Compound  Symmetry  Case  Theory  Remark  Result
AlCu2TeSe2  Cmc2_1  (100)-oriented surface, 11.8 Å thin film  r²SCAN  -  electron work function 5.57 eV
wurtzite boron monophosphide  P6_3mc  Te atom occupying a P lattice site, 1 out of 18  r²SCAN  -  a-axis lattice constant 3.223 Å; c 5.310 Å; average bond length at the dopant site (4 nearest neighbors) 2.188 Å; relative variation of the volume per atom 2.620 %
PdPtLa2P2  P-6m2  S atom occupying a P lattice site (next to 3 Pd), 1 out of 8  optB86b-vdW  -  density of states within about 0.4 eV of the Fermi energy 0.492 states/eV per atom
Hf2N2Se  P63/mmc  (11-20) surface, 3.6 Å film  PET-OMat-S (machine-learned potential)  -  surface energy σ 1.17 J m-2
Mg2Pb5S7  C2/m  neutral S vacancy (site 3 of 4), 42-atom cell, from the pure elements  PET-OMat-S (machine-learned potential)  -  defect formation energy 1.97 eV
HgCsFCl2  P2_1/m  (010)-oriented surface, 4.5 Å thin film  sX-LDA  doubtful: the cells may differ in a second way, such as a distortion that only some of them made, so their differences needn't come from the stated change  electron affinity (EA) 2.89 eV
NbSe2IBr  P-1  two-dimensional structure, N = 4 layers  HSE06+D3(BJ)  -  computed minimum vertical band gap 1.859 eV
Rb2MgCl2Br2  I4/mmm  (001) surface, 8.4 Å film  GGA-PBEsol  -  computed minimum vertical band gap 4.590 eV
YPtAg2  I4/mmm  Mg substituting for Ag, 1 in 18  GGA-PBEsol  -  ΔE_sub -0.11 eV
CdAg2Ca5  Fmmm  In atom occupying an Ag lattice site, 1 out of 8  optB88-vdW  -  density of states within about 0.4 eV of the Fermi energy 0.762 states/eV per atom
calcium metagermanate wollastonite  P-1  Se atom occupying an O lattice site (site 8 of 9), 1 out of 18  DFT-LDA  doubtful: it includes the strain energy of another functional's geometry  ΔE_sub 4.01 eV
SnPd5Ge  P4/mmm  neutral Sn vacancy, 28-site supercell, all Δμ = 0 relative to the elemental phases  GGA-PBEsol  -  defect formation energy 3.88 eV